compound; symmetry; case; method; remark; result
w-Al0.75Sc0.25N:(Hf,C) with Hf substituting 2.08% of cations and C substituting 2.08% of anions; -; fully relaxed, single Al35Sc12HfCN47 SQS, single domain; PBEsol; not checked against measurements; "elastic constant C11 309 GPa; elastic constant C12 148 GPa; elastic constant C13 129 GPa; elastic constant C33 210 GPa; elastic constant C44 99 GPa"
iridium oxide; #136; -; rev-vdW-DF2; not checked against measurements; harmonic enthalpy of formation at 298 K (from solid Ir and O2 gas at 1 bar) -0.917 eV/atom
H-free amorphous silicon oxycarbide with 9 at.% C (Si42C10O64 model); -; one Cl2 molecule, diffusion bottleneck of a single cell, in an Si12C2O10 ring, centered 2.88 Å from the closest atom of the guest-free glass, closest contact d(Cl–O) = 2.93 Å; r²SCAN+rVV10; "the glass is a bond-switching model; for the intact gas, which may also react with the glass; the top is approximate, as no saddle converged"; "length of the hop over the barrier 3.1 Å; largest net move of an atom of the glass in the hop over the barrier 0.2 Å; barrier of that single hop from its shallower side (at coarser settings) 0.06 eV; barrier of that single hop from its deeper side (at coarser settings) 0.27 eV"
amorphous Al2O3 with 7.2 F per nm²; -; reaction Al* + F* + Ga(NMe2)3(g) → Al(NMe2)* + GaF(NMe2)2(g) at a top Al atom (originally bonded to 2 O and 2 F), 1.11 nm² cell; ωB97M-V//r²SCAN+rVV10; "not checked against measurements; one patch of a glass that a learned potential made; the surface is metastable, as it has a lower form"; reaction energy of the ligand's uptake 0.22 eV
Y2Ni2Sn; #71; r2SCAN-optimized geometry with lattice parameters a < b < c; LAK + Boltzmann transport with a constant mean free path; not checked against measurements; "transverse orbital magnetoresistance Δρ/ρ (averaged over three axes, with field times mean free path at 100 T nm) 1.6 %; transverse orbital magnetoresistance Δρ/ρ (averaged over three axes, with field times mean free path at 1000 T nm) 46 %; longitudinal orbital magnetoresistance Δρ/ρ (averaged over three axes, with field times mean free path at 100 T nm) 0.67 %; longitudinal orbital magnetoresistance Δρ/ρ (averaged over three axes, with field times mean free path at 1000 T nm) 15 %"
the gas-phase oxidative addition Rh(C2H4)Cp + CH4 → RhH(C2H4)(CH3)Cp; -; -; transition-state theory with Eckart tunneling on ωB97M-V//ωB97X-D3(BJ); "this method missed its lab check on rates; may be far slower at low pressure"; "log10 of the reaction probability per collision (100 °C, high-pressure limit) -4.6; log10 of the reaction probability per collision (200 °C, high-pressure limit) -4.5; log10 of the reaction probability per collision (300 °C, high-pressure limit) -4.4; log10 of the reaction probability per collision (400 °C, high-pressure limit) -4.3"
SiMe4 adsorbed on α-quartz SiO2(0001) with 9.7 geminal silanols per nm²; -; undissociated, 0.70 molecules/nm²; r²SCAN+rVV10; -; "net Bader charge on the adsorbate 0.01 e; vacuum level shift on adsorption -0.08 eV"
reaction Rh(acac)(CO)2* → Rh(acac)(CO)* + CO* on Rh(111); -; acac: acetylacetonate; harmonic transition-state theory on RPBE//rev-vdW-DF2; -; "log10 of the forward rate constant in s⁻¹ (200 °C) 10.6; log10 of the forward rate constant in s⁻¹ (300 °C) 11.0; log10 of the forward rate constant in s⁻¹ (400 °C) 11.3; log10 of the backward rate constant in s⁻¹ (300 °C, per site at unit coverages) 9.3; log10 of the reaction probability per collision from the gas (300 °C) -2.6"
gas-phase reaction TiCl → Ti + Cl; -; -; ωB97M-V//PBE0-D3(BJ); a ground state's spin is unsure; "bond dissociation enthalpy at 298 K 424.0 kJ/mol; Gibbs energy of reaction at 298 K and 1 bar 396 kJ/mol; Gibbs energy of reaction at 500 K and 1 bar 377 kJ/mol; Gibbs energy of reaction at 700 K and 1 bar 357 kJ/mol"
polar orthorhombic (Pca21) Hf0.5Zr0.5O2 with Y on 12.5% of the cation sites, Ti on 6.25% of the cation sites and compensating vacancies on 3.12% of the O sites; -; stress-free, one quasi-random Hf13Zr13Y4Ti2O62 cell; LDA; not checked against measurements; theoretical band gap (counting any defect levels) 3.00 eV
gallium oxide; #12; β-Ga2O3-type structure, b < c < a, β = 104°, equibiaxial tensile strain in the (001) plane, relaxed along the plane normal; r²SCAN; past the first instability in r2SCAN; "mean in-plane true stress (at 6% biaxial strain) 19.3 GPa; mean in-plane true stress (at 8% biaxial strain) 24.2 GPa; mean in-plane true stress (at 10% biaxial strain) 27.7 GPa; mean in-plane true stress (at 11% biaxial strain) 27.4 GPa; mean in-plane true stress (at 12% biaxial strain) 24.9 GPa"
gaseous AuMe(NH3); -; name: ammine(methyl)gold; ωB97X-D3(BJ); -; "Au-C distance 2.027 Å; Au-N distance 2.169 Å; C-Au-N angle 180 degrees"
gaseous zirconium tetrafluoride (ZrF4); -; Zr atom (bonded to 4 F), isolated molecular species; RPBE ΔSCF on r²SCAN+rVV10 geometries; "its lab check passed, but lacked some of these elements; less sure for a transition metal in a compound"; core-level Zr 3d5/2 binding-energy shift (relative to Zr bonded to 4 Cl in gaseous ZrCl4) 1.28 eV
Gd-doped polar orthorhombic Hf0.5Zr0.5O2 (Pca2₁) with Gd on 6.25% of cation sites and charge-compensating vacancies on 1.56% of O sites; -; (111) film, -3% biaxial strain, Hf15Zr15Gd2O63 SQS cell, homogeneous polarization switching via Pbcm with O crossing the cation planes; r²SCAN+rVV10; "this method missed its lab check; real films switch at far lower fields"; "intrinsic coercive field from the path's steepest slope (forward) 13.4 MV/cm; intrinsic coercive field from the path's steepest slope (backward) 13.1 MV/cm"
Cl_O defect in a-In-Ga-Zn-O with a cation ratio of In:Ga:Zn = 2:3:1; -; O site with Ga–O = 1.83 Å and In–O = 2.01, 2.33 Å before defect formation; HSE06; "a learned potential made the glass; not checked against measurements; one site in one model; the ion has left its site, so it's more like an interstitial near a neutral vacancy"; transition level below conduction band (+1/-1) -0.03 eV
anatase TiO2 with 2 Ga for Ti and 1 Mo for Ti in 8 formula units; -; lowest arrangement found, stress-free, space group Cm, the ideal anatase cell's axes a ≤ b; LDA; "not checked against measurements; includes local shifts around the defects"; "mean polar displacement of Ti along a 0.000 Å; mean polar displacement of Ti along b 0.008 Å; mean polar displacement of Ti along c 0.023 Å; ionic polarization from formal charges 2.0 μC/cm²"
amorphous In-Ga-Zn-O (In:Ga:Zn = 5:1:6); -; O atom (bonded to 4 In at 2.13 to 2.29 Å), quenched structure 4, no defects; r²SCAN with semicore states; "such values missed their lab check; a learned potential made the glass"; quadrupole coupling C_Q of ¹⁷O 3.65 MHz
Cl–Cs pair (neutral atoms, isolated); -; lowest-energy state found, zero impact parameter, as a function of c.m. collision energy; scalar-relativistic PBE0; not checked against measurements; "distance of closest approach (at 1000 eV) 0.593 Å; distance of closest approach (at 3000 eV) 0.4005 Å"
the gas-phase reaction Zr(OiPr)4 + H2O → Zr(OH)(OiPr)3 + iPrOH; -; -; PBE0-D3(BJ); "not checked against measurements; a structure keeps a stray imaginary mode"; "reaction enthalpy at 298 K 13.3 kJ/mol; reaction entropy at 298 K and 1 bar 38 J/(mol K)"
amorphous SiOCN with 11 at.% H (Si40O40N18C10H14 model); -; reaction Si-C + HF → Si-F + H-C of one molecule with one Si-C bond, average of 3 typical bonds; r²SCAN on r²SCAN+rVV10 geometries; "barely checked against measurements; the glass is a bond-switching model; probably about 0.2 eV too low, to judge by coupled cluster on molecules"; "transition-state energy (relative to the free gas and the empty glass) 1.61 eV; activation barrier (from the molecule's lowest state beside the bond) 1.49 eV"
the reaction SiH2* → SiH* + H* on Ir(211); -; -; optB88-vdW//rev-vdW-DF2; not checked against measurements; reaction energy (each species adsorbed separately) -1.54 eV
amorphous InGaZnO4; -; O atom (bonded to 2 In, 1 Ga and 1 Zn at 1.88 to 2.41 Å), quenched structure 6, no defects; r²SCAN; "such values missed their lab check; a learned potential made the glass"; "quadrupole coupling C_Q of ¹⁷O 3.39 MHz; field-gradient asymmetry η 0.45"
gaseous Ru(PhEt)(dmbd); -; name: (2,3-dimethylbutadiene)(ethylbenzene)ruthenium; ωB97X-D3(BJ); -; zero-point energy 8.315 eV
gas-phase reaction MoOCl4 + Si(NH2)(OSiH3)3 → MoO(NH2)Cl3 + SiCl(OSiH3)3; -; "second reactant: a molecular model of an amino group on oxide; surface modeled: silicon oxynitride"; PW6B95-D3(BJ)//ωB97X-D3(BJ); not checked against measurements; reaction enthalpy at 298 K -7.5 kJ/mol
a-Al2SiO5; -; one triplet O2 molecule, at one cell's bottleneck, in a ring of 3 Al, 4 Si and 7 O atoms, centred 1.56 Å from the nearest atom of the undisturbed glass, closest contact O to O 2.28 Å, at the transition state; r²SCAN+rVV10; "a learned potential made the glass; bonds of the glass change; the search can miss sites where the gas takes an electron or reacts"; "Bader charge of the molecule -0.08 e; share of the free molecule's spin that stays on it 0.96; bond length in the molecule 1.228 Å; largest displacement of an atom of the glass 0.85 Å; strain energy of the glass 1.71 eV"
gaseous ZrCl3(OSiH3)⁺; -; doublet, cation of: trichloro(siloxo)zirconium; ωB97X-D3(BJ); -; "highest Hirshfeld spin population on one Cl atom 0.50; Hirshfeld spin population on the siloxo ligand 0.00"
Ni(TMEDA)Cl2* conversion to Ni(TMEDA)Cl* by reaction with Al(CH3)3* (by-product Al(CH3)3Cl*) on the Al/Ni-terminated NiAl(110) slab; -; tmeda: tetramethylethylenediamine; rev-vdW-DF2; "this method missed its lab check; close to its periodic image, so may depend on the cell's size; the path may rise further; only an estimate, as no saddle converged; further bonds break past the saddle"; activation barrier from the separately adsorbed reactants 0.28 eV
Al,Sc-codoped polar orthorhombic (Pca2_1) HfO2 with Al on 6.25% and Sc on 6.25% of the cation sites and compensating vacancies on 3.12% of the O sites; -; zero stress, single Hf28Al2Sc2O62 SQS, single domain, axis 1 ∥ long axis, axis 3 ∥ P (fluorite reference); PBEsol; not checked against measurements; "piezoelectric constant e31 0.32 C/m²; piezoelectric constant e32 -2.62 C/m²; piezoelectric constant e15 -0.24 C/m²; piezoelectric constant e24 1.82 C/m²"
LiF(100); -; reaction Li(hfac)* → Li vacancy + Li(hfac)(g) at a top Li atom (originally bonded to 5 F), 1.18 nm² cell; r²SCAN+rVV10; not checked against measurements; desorption energy of the etch product 2.43 eV
a-InZnO (In:Zn = 1:3); -; O atom (bonded to 2 In and 2 Zn at 2.01 to 2.14 Å), quenched structure 2, no defects; LAK on r²SCAN geometries; "such values missed their lab check; a learned potential made the glass"; quadrupole coupling C_Q of ¹⁷O -2.17 MHz
Li–Ga pair (neutral atoms, isolated); -; most stable electronic state found, plus sign indicates excess positive charge on the Ga side; scalar-relativistic r²SCAN; -; "dipole moment (0.7 Å apart) -2.65 D; dipole moment (0.8 Å apart) -2.44 D; dipole moment (0.9 Å apart) -2.31 D; dipole moment (1 Å apart) -2.24 D; dipole moment (1.1 Å apart) -2.18 D; dipole moment (1.2 Å apart) -2.14 D"
the reaction RuF5* → RuF4* + F* on Ru/Si-terminated CsCl-type RuSi(110); -; -; rev-vdW-DF2; -; "Ru-F distance in the transition state (breaking bond) 2.70 Å; magnitude of the transition state's imaginary frequency (rigid slab) 69 cm-1; net Bader charge on the adsorbate in the transition state -2.08 e; zero-point correction to the forward barrier 0.03 eV"